DFT results

CsNa<sub>2</sub>BiBr<sub>6</sub> [R3, #146]
functional: r2SCAN+rVV10
average Bader charge of Cs: 0.86 e
average Bader charge of Na: 0.87 e
average Bader charge of Bi: 1.53 e
average Bader charge of Br: -0.69 e

Zr<sub>4</sub>IrPd [Cmmm, #65]
functional: r²SCAN
electron occupation of the 4d subshell per zirconium atom: 3.0
normalized first moment of the occupied Zr 4d projected density of states about E<sub>F</sub>: -1.85 eV
electron occupation of the 5d subshell per iridium atom: 8.0
normalized first moment of the occupied Ir 5d projected density of states about E<sub>F</sub>: -3.18 eV
electron occupation of the 4d subshell per palladium atom: 9.2
normalized first moment of the occupied Pd 4d projected density of states about E<sub>F</sub>: -3.80 eV